scalar-relativistic r2SCAN predicts that the F + Kr system (two neutral atoms in free space) (energetically most favorable electronic state identified) has an energy of the second-lowest electron configuration found relative to the lowest at r = 0.25 Å of 0.74 eV and an energy of the second-lowest electron configuration found relative to the lowest at r = 2.4 Å of 0.78 eV. r²SCAN predicts that the (112) APB in InAs in F4̄3m (after in-plane rigid-body translation from the ideal structure, average of two inequivalent boundaries) has an excess volume per unit fault area, ΔV/A of 0.073 Å. HSE06 (partly with r2SCAN force constants) + T-matrix and Boltzmann transport predicts that the point defect Sn_{Si} in zinc-blende GeSi (ordered model, charge q = 0, n_def = 1×10²⁰ cm⁻³) (remark: the same calculation in r2SCAN missed its lab check; the real, disordered material conducts heat much less well) has a 300 K lattice thermal conductivity with phonon MFPs boundary-limited to 20 nm of 8.62 W/(m K), a 300 K lattice thermal conductivity with phonon MFPs boundary-limited to 100 nm of 18.3 W/(m K) and a 300 K lattice thermal conductivity with phonon MFPs boundary-limited to 1000 nm of 32.2 W/(m K). r2SCAN+rVV10 gives the reaction Mo(CO)2* + CO(g) → Mo(CO)3* at the added Mo atom (originally bonded to 4 Mo) on Mo(110) surface with an adatom (1.75 nm² surface cell) (remark: not checked against measurements; a state may be metastable; a structure isn't fully relaxed) a ligand-uptake reaction energy of -2.45 eV. ωB97M-V/C-PCM//B3LYP-D4 gives the aqueous oxidation of the Si-H bond of SiH(SiH3)2-H (a cluster model of silicon) by H2O2 with NH3 (+3 explicit H2O, [preassociated etchant] = 1 M, stepwise oxidation) (remark: this method missed its lab check; the change with temperature is unreliable) a log10(k_Eyring/s⁻¹) per bond at 80 °C with 1 mol/L pre-associated etchant of -5.7. r²SCAN predicts that the point defect C_{N} in sinoite (Si₂N₂O) (in the q = +1 charge state) (remark: such values missed their lab check) has an O 1s initial-state CLS (binding-energy scale, perfect-crystal reference) of one atom at a distance of 2.7 Å from the defect centre of 0.98 eV, a N 1s XPS BE shift vs. pristine bulk in the initial-state approximation (single atom 2.8 Å from the defect centre, 4th highest in value of 4 environments at this distance) of 0.60 eV, a N 1s BE shift vs. the defect-free crystal in the initial-state approximation (single atom 2.8 Å from the defect centre, 3rd highest in value of 4 environments at this distance) of 0.68 eV, an initial-state N 1s core-level shift (ΔBE) from pristine bulk for one atom in the shell 2.8 Å from the defect center, ranked 2nd of the shell's 4 site classes by decreasing value of 1.06 eV, a nitrogen 1s initial-state core-level shift (CLS) in binding energy with respect to the pristine crystal, for the one atom with the highest value among 4 inequivalent types 2.8 Å from the center of the defect of 1.19 eV and an initial-state O 1s BE shift vs. pristine bulk (one atom at 2.8 Å from the defect center, lower-valued of 2 distinct environments there) of 0.86 eV. r²SCAN predicts that an O atom (bonded to 3 Ga; 2.40 Å from the defect) (the higher in coupling of 2 such) at an O vacancy holding two H (charge 0; as two H on metals; the missing O was bonded to 4 Ga; nearest metals Ga at 1.8 Å, Ga at 2.1 Å, Ga at 2.2 Å, Ga at 2.3 Å and Ga at 3.2 Å) in Ga₂O₃ in the amorphous phase (remark: such values missed their lab check; a learned potential made the glass) has a C_Q (e²qQ/h) of ¹⁷O of 5.66 MHz and an electric-field-gradient (EFG) asymmetry η of 0.40. CCSD(T)//ωB97X-D3(BJ) gives the gas-phase ion-pair formation e⁻ + TaMeCl3 → TaCl3⁺ + CH3⁻ + e⁻ (remark: not checked against measurements) a thermochemical threshold at 0 K of 10.29 eV. r²SCAN predicts that the Hᵢ-Cᵢ associate in Si (charge +1, Cs symmetry, local vibrational mode: the 6th highest of 7) has a harmonic frequency of 558 cm⁻¹, a harmonic LVM frequency (defect carbon as ¹³C instead of ¹²C) of 556 cm⁻¹ and a harmonic vibrational frequency with silicon-30 substituted for silicon-28 at a site 1.80 Å from the defect's carbon atom of 551 cm⁻¹. r²SCAN gives interstitial Li in anatase TiO2 in I41/amd a Bader charge on Li for defect charge state q = +1 of 0.88 e. rev-vdW-DF2 gives atomic Cl adsorbed on Si-terminated hexagonal MoSi2(10-11) a ΔZPE of adsorption of 0.03 eV, a net charge of the adsorbed species by Bader analysis of -0.69 e, a Δφ on adsorption at 1.07 nm² per adsorbate of -0.13 eV and an upper end of the adsorbate's harmonic vibrational spectrum of 249 cm⁻¹. PBE0-D3(BJ)//ωB97X-D3(BJ) predicts that gaseous SF4 (name: sulfur tetrafluoride) has an adiabatic ionization energy of 11.55 eV. HSE06 on r2SCAN geometries predicts that an In atom (bonded to 5 O and 1 H; to 6 O without the defect; 1.90 Å from the defect) at an O vacancy holding one H (charge -1; as H on metal; the missing O was bonded to 3 In and 1 Zn; nearest metals Zn at 1.8 Å, In at 1.8 Å, In at 2.2 Å, Zn at 2.9 Å and In at 3.2 Å) in amorphous In-Zn-O with In:Zn = 2:1 (remark: such values missed their lab check, which had only other elements; a learned potential made the glass; it may ionize in a larger cell; metals trap two of the electrons, and in HSE06 such forms are almost never as stable as charge +1) has a ¹¹⁵In NMR quadrupolar coupling parameter C_Q of 130 MHz. ωB97M-V//ωB97X-D3(BJ) gives gaseous IrI(CO)2 (name: dicarbonyliodoiridium) a spin multiplicity of the ground state of 1. HISS predicts that the point defect Re_{Zr} in baddeleyite (ZrO₂) (μ_tot(q = -1) = 2 μB, μ_tot(q = -2) = 1 μB, q = -2 in a metastable atomic configuration) (remark: one charge is never the lowest (negative U); a lower electronic state was found; such values missed their lab check) has a lattice relaxation energy in charge state -1, starting from the relaxed structure of charge state -2 of 0.93 eV, a Huang–Rhys factor for lattice relaxation after the charge-state change -2 → -1, evaluated in charge state -1 of 21, an effective vibrational energy ħΩ of the charge -1 state along the -1/-2 configuration coordinate of 36 meV, a lattice relaxation energy in charge state -2, starting from the relaxed structure of charge state -1 of 0.78 eV, a Huang–Rhys factor for lattice relaxation after the charge-state change -1 → -2, evaluated in charge state -2 of 19 and an effective vibrational energy ħΩ of the charge -2 state along the -1/-2 configuration coordinate of 33 meV. transition-state theory on ωB97M-V//r2SCAN+rVV10 gives the reaction Ta(NtBu)(NMe2)3 → TaC10H27N4* (in which the surface's N-Si bond parts; Ta(NtBu)(NMe2)3 = (tert-butylimido)tris(dimethylamido)tantalum) on amorphous Si3N4 with 4.3 NH2 and 4.3 NH per nm² (1.16 nm² cell, gas at 10 Pa) (remark: r2SCAN+rVV10 missed its lab check on sticking probabilities; crowded by its periodic images; its edge-sharing tetrahedra may be unusually reactive; one patch of a glass that a learned potential made; the slab has a lower form; with estimated vibrations) a log10 of the rate constant from the adsorbed state in s⁻¹ at 250 °C of -0.3.